Simulation summary

Formula & System & Theory & Electron affinity [eV] \\
\hline
AlBN2 & (11-20) film, about 7 Å thick (on the ordered crystal's own axes), with In for the outermost Al & r²SCAN & 3.18 \\